* amorphous Ga-Zn oxide (Ga:Zn = 1:2), O atom (bonded to 2 Ga and 2 Zn; 3.45 Å from the defect) at interstitial H (charge -1; as a hydroxyl; nearest metals Zn at 2.3 Å, Zn at 2.4 Å, Ga at 2.6 Å, Ga at 2.6 Å and Ga at 2.9 Å): r²SCAN (remark: not checked against measurements; a learned potential made the glass; metals trap two of the electrons, and in HSE06 such forms are almost never as stable as charge +1; without the cell's charged background, about 0.2 eV higher per unit of positive charge; with the core hole its sign may differ) O 1s binding energy shift without final-state effects, relative to the O average in the defect-free film -0.01 eV, initial-state oxygen 1s core-electron binding energy minus that of the same atom without the defect -0.22 eV
* reduced-density amorphous InGaZnO4 (ρ = 5.53 g cm⁻³), O atom (bonded to 2 Ga and 1 Zn; 2.55 Å from the defect) at an O vacancy (charge +2; the missing O was bonded to 1 Ga and 2 Zn; nearest metals Zn at 2.3 Å, Ga at 2.3 Å, Ga at 3.0 Å, Zn at 3.2 Å and Ga at 3.8 Å): r²SCAN (remark: not checked against measurements; a learned potential made the glass; includes a lasting rearrangement of the glass; without the cell's charged background, about 0.2 eV higher per unit of positive charge; with the core hole its sign may differ) O 1s binding energy shift without final-state effects, relative to the O average in the defect-free film 0.06 eV, initial-state oxygen 1s core-electron binding energy minus that of the same atom without the defect 0.07 eV
* a-HfO2 on a-InGaZnO4, model's only O atom bonded to two Zn, one Hf and one In in the amorphous InGaZnO4 in a stack: PBEsol on HSE06 geometries (remark: atoms' shifts narrowly missed their lab check; one small model of the interface) initial-state O 1s chemical shift referenced to the mean peak position inside the amorphous InGaZnO4 layer -0.29 eV
* amorphous phase of In-Ga-Zn-O with 10:1:1 cation stoichiometry, O atom (bonded to 3 In; 3.26 Å from the defect) at an O vacancy (charge 0; the missing O was bonded to 3 In; nearest metals In at 1.5 Å, In at 1.9 Å, In at 2.6 Å, In at 3.0 Å and In at 3.5 Å): r²SCAN (remark: not checked against measurements; a learned potential made the glass; with the core hole its sign may differ) O 1s binding energy shift without final-state effects, relative to the O average in the defect-free film -0.38 eV, initial-state oxygen 1s core-electron binding energy minus that of the same atom without the defect -0.08 eV
* amorphous phase of In-Ga-Zn-O with 1:3:6 cation stoichiometry, O atom (bonded to 1 In and 3 Zn; 3.81 Å from the defect) at an O vacancy holding two H (charge +2; as one H on metal and a hydroxyl; the missing O was bonded to 1 In, 1 Ga and 2 Zn; nearest metals Ga at 1.9 Å, Zn at 2.0 Å, Zn at 2.2 Å, In at 3.1 Å and Ga at 3.5 Å): r²SCAN (remark: not checked against measurements; a learned potential made the glass; without the cell's charged background, about 0.2 eV higher per unit of positive charge; with the core hole its sign may differ) O 1s binding energy shift without final-state effects, relative to the O average in the defect-free film -0.25 eV, initial-state oxygen 1s core-electron binding energy minus that of the same atom without the defect 0.05 eV
* a-Ga2O3, O atom (bonded to 3 Ga; 2.92 Å from the defect) at interstitial H (charge +1; as a hydroxyl; nearest metals Ga at 2.3 Å, Ga at 2.3 Å, Ga at 2.8 Å, Ga at 2.8 Å and Ga at 3.2 Å): r²SCAN (remark: not checked against measurements; a learned potential made the glass; without the cell's charged background, about 0.2 eV higher per unit of positive charge; with the core hole its sign may differ) O 1s binding energy shift without final-state effects, relative to the O average in the defect-free film 0.46 eV, initial-state oxygen 1s core-electron binding energy minus that of the same atom without the defect 0.20 eV
* amorphous phase of In-Ga-Zn-O with 2:1:1 cation stoichiometry, O atom (bonded to 1 In and 2 Ga; to 2 In and 2 Ga without the defect; 3.61 Å from the defect) at an O vacancy (charge +2; the missing O was bonded to 2 In and 1 Ga; nearest metals In at 2.3 Å, Ga at 2.4 Å, In at 2.4 Å, In at 2.7 Å and Ga at 3.5 Å): r²SCAN (remark: not checked against measurements; a learned potential made the glass; includes a lasting rearrangement of the glass; without the cell's charged background, about 0.2 eV higher per unit of positive charge; with the core hole its sign may differ) O 1s binding energy shift without final-state effects, relative to the O average in the defect-free film 0.65 eV, initial-state oxygen 1s core-electron binding energy minus that of the same atom without the defect -0.10 eV
* amorphous phase of In-Ga-Zn-O with 5:1:3 cation stoichiometry, O atom (bonded to 3 In and 1 Ga; 3.04 Å from the defect) at interstitial H (charge -1; as a hydroxyl; nearest metals Zn at 2.4 Å, In at 2.6 Å, In at 2.7 Å, In at 2.7 Å and In at 2.8 Å): r²SCAN (remark: not checked against measurements; a learned potential made the glass; it may ionize in a larger cell; metals trap two of the electrons, and in HSE06 such forms are almost never as stable as charge +1; without the cell's charged background, about 0.2 eV higher per unit of positive charge; with the core hole its sign may differ) O 1s binding energy shift without final-state effects, relative to the O average in the defect-free film 0.13 eV, initial-state oxygen 1s core-electron binding energy minus that of the same atom without the defect -0.12 eV
* amorphous In-Ga-Zn oxide (In:Ga:Zn = 4:2:3), O atom (bonded to 4 In; 2.87 Å from the defect) at an O vacancy holding one H (charge +1; as H on metal; the missing O was bonded to 2 In and 1 Zn; nearest metals In at 2.0 Å, Zn at 2.1 Å, In at 2.1 Å, Ga at 3.5 Å and In at 3.5 Å): r²SCAN (remark: not checked against measurements; a learned potential made the glass; without the cell's charged background, about 0.2 eV higher per unit of positive charge; with the core hole its sign may differ) O 1s binding energy shift without final-state effects, relative to the O average in the defect-free film 0.56 eV, initial-state oxygen 1s core-electron binding energy minus that of the same atom without the defect 0.12 eV
* amorphous InGaO_x (In/Ga = 1/2), O atom (bonded to 1 In and 3 Ga; 3.66 Å from the defect) at interstitial H (charge +1; as a hydroxyl; nearest metals Ga at 2.5 Å, Ga at 2.6 Å, In at 2.7 Å, Ga at 2.7 Å and In at 2.9 Å): r²SCAN (remark: not checked against measurements; a learned potential made the glass; includes a lasting rearrangement of the glass; without the cell's charged background, about 0.2 eV higher per unit of positive charge; with the core hole its sign may differ) O 1s binding energy shift without final-state effects, relative to the O average in the defect-free film 0.34 eV, initial-state oxygen 1s core-electron binding energy minus that of the same atom without the defect 0.00 eV
* amorphous GaZnO_x (Ga/Zn = 5/1), O atom (neighbours Ga at 1.90 Å (which has 4 O), Ga at 1.90 Å (5 O), Ga at 2.12 Å (5 O), Zn at 2.14 Å (4 O); 3.09 Å from the defect) at an O vacancy (charge +2; the missing O was bonded to 3 Ga and 1 Zn; nearest metals Ga at 2.1 Å, Ga at 2.3 Å, Ga at 2.8 Å, Zn at 2.9 Å and Ga at 3.1 Å): r²SCAN (remark: not checked against measurements; a learned potential made the glass; includes a lasting rearrangement of the glass; without the cell's charged background, about 0.2 eV higher per unit of positive charge; with the core hole its sign may differ) O 1s binding energy shift without final-state effects, relative to the O average in the defect-free film 0.50 eV, initial-state oxygen 1s core-electron binding energy minus that of the same atom without the defect 0.82 eV
* amorphous In-Ga oxide (In:Ga = 1:1), O atom (bonded to 4 In; 3.04 Å from the defect) at an O vacancy (charge +2; the missing O was bonded to 3 In; nearest metals In at 1.9 Å, In at 2.3 Å, In at 2.4 Å, In at 3.1 Å and Ga at 3.2 Å): r²SCAN (remark: not checked against measurements; a learned potential made the glass; without the cell's charged background, about 0.2 eV higher per unit of positive charge; with the core hole its sign may differ) O 1s binding energy shift without final-state effects, relative to the O average in the defect-free film 0.22 eV, initial-state oxygen 1s core-electron binding energy minus that of the same atom without the defect 0.29 eV
* amorphous GaZnO_x (Ga/Zn = 1/1), O atom (bonded to 1 Ga and 3 Zn; 3.03 Å from the defect) at an O vacancy holding two H (charge 0; as two H on metals; the missing O was bonded to 2 Ga and 2 Zn; nearest metals Ga at 1.9 Å, Zn at 2.3 Å, Zn at 2.7 Å, Zn at 3.0 Å and Ga at 3.0 Å): r²SCAN (remark: not checked against measurements; a learned potential made the glass; with the core hole its sign may differ) O 1s binding energy shift without final-state effects, relative to the O average in the defect-free film 0.52 eV, initial-state oxygen 1s core-electron binding energy minus that of the same atom without the defect 0.05 eV
* amorphous InZnO_x (In/Zn = 1/5), O atom (bonded to 2 In and 2 Zn; 3.19 Å from the defect) at an O vacancy holding two H (charge 0; as two H on metals; the missing O was bonded to 3 In; nearest metals In at 2.0 Å, In at 2.3 Å, In at 2.8 Å, Zn at 3.5 Å and Zn at 3.6 Å): r²SCAN (remark: not checked against measurements; a learned potential made the glass; with the core hole its sign may differ) O 1s binding energy shift without final-state effects, relative to the O average in the defect-free film 0.15 eV, initial-state oxygen 1s core-electron binding energy minus that of the same atom without the defect 0.07 eV
* amorphous phase of In-Ga-Zn-O with 3:1:1 cation stoichiometry, O atom (bonded to 4 In; 2.93 Å from the defect) at interstitial H (charge -1; as a hydroxyl; nearest metals In at 2.7 Å, In at 2.8 Å, In at 2.9 Å, In at 3.0 Å and Zn at 3.1 Å): r²SCAN (remark: not checked against measurements; a learned potential made the glass; metals trap two of the electrons, and in HSE06 such forms are almost never as stable as charge +1; includes a lasting rearrangement of the glass; without the cell's charged background, about 0.2 eV higher per unit of positive charge; with the core hole its sign may differ) O 1s binding energy shift without final-state effects, relative to the O average in the defect-free film 0.36 eV, initial-state oxygen 1s core-electron binding energy minus that of the same atom without the defect 0.21 eV
* amorphous phase of In-Ga-Zn-O with 1:3:2 cation stoichiometry, O atom (of a hydroxyl; neighbours Ga at 1.85 Å (which has 4 O), Zn at 2.00 Å (3 O); H at 0.983 Å; 0.98 Å from the defect) at interstitial H (charge -1; as a hydroxyl; nearest metals Ga at 2.5 Å, Zn at 2.5 Å, Ga at 2.6 Å, In at 3.0 Å and Zn at 3.4 Å): r²SCAN (remark: not checked against measurements; a learned potential made the glass; metals trap two of the electrons, and in HSE06 such forms are almost never as stable as charge +1; without the cell's charged background, about 0.2 eV higher per unit of positive charge; with the core hole its sign may differ) O 1s binding energy shift without final-state effects, relative to the O average in the defect-free film 0.38 eV, initial-state oxygen 1s core-electron binding energy minus that of the same atom without the defect -0.25 eV
* amorphous phase of In-Ga-Zn-O with 2:2:1 cation stoichiometry, O atom (bonded to 3 In and 1 Zn; 3.82 Å from the defect) at interstitial H (charge -1; as a hydroxyl; nearest metals Ga at 2.4 Å, Zn at 2.6 Å, Zn at 2.6 Å, In at 2.8 Å and Ga at 2.9 Å): r²SCAN (remark: not checked against measurements; a learned potential made the glass; it may ionize in a larger cell; metals trap two of the electrons, and in HSE06 such forms are almost never as stable as charge +1; without the cell's charged background, about 0.2 eV higher per unit of positive charge; with the core hole its sign may differ) O 1s binding energy shift without final-state effects, relative to the O average in the defect-free film 0.30 eV, initial-state oxygen 1s core-electron binding energy minus that of the same atom without the defect 0.16 eV
* amorphous phase of In-Ga-Zn-O with 4:1:1 cation stoichiometry, O atom (bonded to 1 In, 2 Ga and 1 Zn; 3.05 Å from the defect) at an O vacancy holding one H (charge -1; as H on metal; the missing O was bonded to 2 In and 1 Ga; nearest metals In at 1.7 Å, In at 1.8 Å, In at 2.1 Å, In at 3.0 Å and In at 3.6 Å): r²SCAN (remark: not checked against measurements; a learned potential made the glass; it may ionize in a larger cell; metals trap two of the electrons, and in HSE06 such forms are almost never as stable as charge +1; without the cell's charged background, about 0.2 eV higher per unit of positive charge; with the core hole its sign may differ) O 1s binding energy shift without final-state effects, relative to the O average in the defect-free film -0.05 eV, initial-state oxygen 1s core-electron binding energy minus that of the same atom without the defect 0.07 eV
* amorphous InZnO_x (In/Zn = 1/3), O atom (bonded to 1 In and 3 Zn; 3.27 Å from the defect) at an O vacancy (charge +2; the missing O was bonded to 3 In and 1 Zn; nearest metals Zn at 1.7 Å, In at 2.6 Å, In at 2.7 Å, In at 2.8 Å and Zn at 3.2 Å): r²SCAN (remark: not checked against measurements; a learned potential made the glass; includes a lasting rearrangement of the glass; without the cell's charged background, about 0.2 eV higher per unit of positive charge; with the core hole its sign may differ) O 1s binding energy shift without final-state effects, relative to the O average in the defect-free film 0.14 eV, initial-state oxygen 1s core-electron binding energy minus that of the same atom without the defect 0.17 eV
* amorphous In-Ga-Zn oxide (In:Ga:Zn = 1:1:2), O atom (bonded to 1 Ga and 2 Zn; 3.47 Å from the defect) at an O vacancy (charge 0; the missing O was bonded to 1 Ga and 2 Zn; nearest metals Ga at 1.5 Å, Zn at 1.6 Å, Zn at 2.0 Å, Zn at 3.5 Å and Zn at 3.6 Å): r²SCAN (remark: not checked against measurements; a learned potential made the glass; with the core hole its sign may differ) O 1s binding energy shift without final-state effects, relative to the O average in the defect-free film -0.46 eV, initial-state oxygen 1s core-electron binding energy minus that of the same atom without the defect 0.13 eV
* amorphous GaZnO_x (Ga/Zn = 2/1), O atom (bonded to 4 Ga; to 2 Ga without the defect; 3.82 Å from the defect) at an O vacancy holding two H (charge 0; as two H on metals; the missing O was bonded to 3 Ga; nearest metals Ga at 1.6 Å, Ga at 2.2 Å, Ga at 3.1 Å, Zn at 3.2 Å and Ga at 3.3 Å): r²SCAN (remark: not checked against measurements; a learned potential made the glass; with the core hole its sign may differ) O 1s binding energy shift without final-state effects, relative to the O average in the defect-free film -0.14 eV, initial-state oxygen 1s core-electron binding energy minus that of the same atom without the defect -0.31 eV
* amorphous InGaO_x (In/Ga = 2/1), O atom (bonded to 2 In and 2 Ga; 3.68 Å from the defect) at an O vacancy holding two H (charge +2; as one H on metal and a hydroxyl; the missing O was bonded to 3 In and 1 Ga; nearest metals In at 2.1 Å, Ga at 2.1 Å, In at 2.4 Å, In at 2.6 Å and In at 3.3 Å): r²SCAN (remark: not checked against measurements; a learned potential made the glass; without the cell's charged background, about 0.2 eV higher per unit of positive charge; with the core hole its sign may differ) O 1s binding energy shift without final-state effects, relative to the O average in the defect-free film 0.62 eV, initial-state oxygen 1s core-electron binding energy minus that of the same atom without the defect 0.14 eV
* amorphous InZnO_x (In/Zn = 1/1), O atom (bonded to 3 In; 3.44 Å from the defect) at an O vacancy (charge +2; the missing O was bonded to 3 In and 1 Zn; nearest metals Zn at 2.1 Å, In at 2.2 Å, In at 2.5 Å, In at 2.7 Å and Zn at 3.4 Å): r²SCAN (remark: not checked against measurements; a learned potential made the glass; without the cell's charged background, about 0.2 eV higher per unit of positive charge; with the core hole its sign may differ) O 1s binding energy shift without final-state effects, relative to the O average in the defect-free film 0.04 eV, initial-state oxygen 1s core-electron binding energy minus that of the same atom without the defect 0.48 eV
* amorphous In-Ga oxide (In:Ga = 3:1), O atom (bonded to 4 In; 3.23 Å from the defect) at an O vacancy (charge 0; the missing O was bonded to 2 In and 1 Ga; nearest metals Ga at 1.6 Å, In at 2.0 Å, In at 2.6 Å, In at 2.9 Å and In at 3.7 Å): r²SCAN (remark: not checked against measurements; a learned potential made the glass; with the core hole its sign may differ) O 1s binding energy shift without final-state effects, relative to the O average in the defect-free film -0.01 eV, initial-state oxygen 1s core-electron binding energy minus that of the same atom without the defect 0.06 eV
* amorphous phase of In-Ga-Zn-O with 1:1:4 cation stoichiometry, O atom (bonded to 2 In and 1 Zn; 3.05 Å from the defect) at an O vacancy holding two H (charge 0; as two H on metals; the missing O was bonded to 1 In and 3 Zn; nearest metals Zn at 1.9 Å, Zn at 2.1 Å, Zn at 2.3 Å, In at 2.6 Å and Zn at 3.1 Å): r²SCAN (remark: not checked against measurements; a learned potential made the glass; with the core hole its sign may differ) O 1s binding energy shift without final-state effects, relative to the O average in the defect-free film -0.04 eV, initial-state oxygen 1s core-electron binding energy minus that of the same atom without the defect -0.08 eV